Simulation summary

Formula & Space group & System & Functional & Remark & E$_{surf}$ [J/m²] \\
\hline
Ca$_2$PbO$_4$ & Pbam & (011) facet & DFT (r2SCAN) & - & 1.24 \\
Rb3I2Br & Immm & (103) surface & r2SCAN+rVV10 & - & 0.15 \\
La$_4$Rh$_3$ & I$\bar{4}$3d & (332) facet & r2SCAN+rVV10 & - & 1.17 \\
ZnSnF$_4$ & P$\bar{1}$ & ($\bar{1}$13) facet & r2SCAN+rVV10 & perhaps lowered by a distortion & 0.44 \\
B20 CoSi & - & (210) facet, no spin & DFT (r2SCAN) & - & 2.27 \\
TiZnGa2 & P4/mmm & (101) surface & DFT (r2SCAN) & - & 1.49 \\
Zr$_3$GeSi & Cmmm & (221) facet & DFT (r2SCAN) & - & 1.90 \\
Sc$_2$NiIn$_2$Sn$_4$ & Cmmm & (110) facet, no spin & r2SCAN+rVV10 & - & 1.14 \\
PtGe$_2$Si$_{21}$O$_{48}$ & C2 & (11$\bar{1}$) facet & DFT (r2SCAN) & may be polar & 1.64 \\
ZnSnBi$_2$ & I$\bar{4}$2d & (116) facet & r2SCAN+rVV10 & - & 0.53 \\
Ag$_{16}$Zn$_8$Si$_8$Se$_{31}$S & P1 & (011) facet & DFT (r2SCAN) & - & 0.31 \\
Te2Se & P63mc & (11-20) surface & r2SCAN+rVV10 & - & 0.29 \\
TaNbMo & Fmm2 & (111) facet & DFT (r2SCAN) & - & 2.92 \\
Ta$_5$GeSi$_2$ & I4/mcm & (310) facet & DFT (r2SCAN) & - & 2.63 \\
PtIn & P6$_3$/mmc & (21$\bar{3}$0) facet & DFT (r2SCAN) & - & 1.11 \\
La5In2 & C2/c & (110) surface & DFT (r2SCAN) & - & 0.77 \\
HfCuSiAs & P4/nmm & (112) surface & DFT (r2SCAN) & - & 1.41 \\
LaSnH & Cmcm & (021) facet & DFT (r2SCAN) & - & 0.80 \\
ordered W$_{0.8}$Mo$_{0.2}$ & I4/m & (110) facet & DFT (r2SCAN) & - & 3.83 \\
Tl$_2$Hg$_3$Se$_4$ & C2/c & (101) facet & r2SCAN+rVV10 & - & 0.38 \\
Ti$_2$Co$_7$ & Fmmm & (101) facet & DFT (r2SCAN) & - & 2.34 \\
Ba$_2$ZnSi$_2$O$_7$ & C2/c & (130) facet & DFT (r2SCAN) & - & 0.88 \\
PbNi$_4$O$_8$ & P$\bar{1}$ & (001) facet & DFT (r2SCAN) & - & 0.27 \\
V2WOs & Fm-3m & (221) surface & DFT (r2SCAN) & - & 3.61 \\